Computed values

formula  space group  functional  result
Na$_{2}$SrP$_{4}$O$_{12}$  P4/nbm  r2SCAN  electron effective mass in the ab plane 0.49 m_e; c-axis electron effective mass 0.56 m_e
intermetallic IrPt$_{3}$Sn$_{4}$  P2/m  r2SCAN  d$_{NN}$(Ir–Sn) 2.71 Å; d$_{NN}$(Pt–Sn) 2.72 Å